DFT results

| formula | case | theory | remark | result |
|---|---|---|---|---|
| O-site vacancy in 1:3 In:Zn amorphous oxide (cation atomic ratio) | O coordination 3 In + 1 Zn, mean of 3 sites | HSE06 hybrid DFT | a learned potential made the glass; not checked against measurements | lowest single-step vacancy migration energy, charge state +2 0.78 eV |
| gas-phase dissociative electron attachment e⁻ + ZnMe(NCO) → Zn(NCO)⁻ + CH3 | - | r²SCAN-D4//ωB97X-D3(BJ) | not checked against measurements | reaction threshold energy from thermochemistry at 0 K 0.98 eV |
| SiClI adsorbed on Ni-terminated δ-Ni2Si(100) (axes b < a < c) | - | RPBE//rev-vdW-DF2 | the same calculation in rev-vdW-DF2 missed its lab check; an adsorbate has partly split | formation energy relative to HCl(g), SiH4(g), HI(g) and H2(g) -2.48 eV |
| gas-phase reaction MoH2Cp2 + cyclo[OSiH2OSiH2] → MoH(OSiH2OSiH3)Cp2 | second reactant: a molecular model of a siloxane ring of two Si; surface modeled: silica | ωB97X-D3(BJ) | - | entropy change of the reaction at 298 K and 1 bar -140.4 J/(mol K); zero-point energy correction to the reaction enthalpy 4.5 kJ/mol |